First-principles data

| compound | case | functional | remark | surface stress along the cell's 5.13 Å edge (positive if tensile) [N/m] | surface stress perpendicular to the cell's 5.13 Å edge (positive if tensile) [N/m] | magnitude of the shear surface stress along the cell's 5.13 Å edge [N/m] |
|---|---|---|---|---|---|---|
| unsupported 2-cation-layer ZrO2 (001) slab cleaved from the monoclinic P21/c phase | double-sided H2O adsorption, 2 per side per 27 Å² cell | r2SCAN+rVV10 | not checked against measurements | 0.19 | 1.23 | 0.46 |